First-principles data

Mg2Pb2Se3Te in P1, neutral Mg vacancy (next to 5 Se and 1 Te), 32-atom cell, from the pure elements
functional: PET-MAD-S 1.6 (machine-learned potential)
E_f: 2.67 eV

CHf4N4Ti in I4/m, neutral vacancy on the nitrogen sublattice, 30-atom supercell, referenced to the pure elements
functional: r2SCAN+SOC
remark: doubtful: it includes the strain energy of another functional's geometry
E_f: 3.55 eV